DFT results

crystal & space group & system & theory & E$_{vac}$ − E$_F$ [eV] \\
\hline
Ni$_4$As$_3$Bi & No. 44 & (100)-oriented surface, 5.5-Å-thick slab & DFT (r2SCAN) & 4.6 \\